gaseous IrO(acac)(cod) (acac: acetylacetonate, cod: 1,5-cyclooctadiene) was studied in ωB97M-V//ωB97X-D3(BJ) (remark: strong spin-orbit coupling is left out), where its spin-state splitting (singlet minus triplet) equals 43.0 kJ mol⁻¹.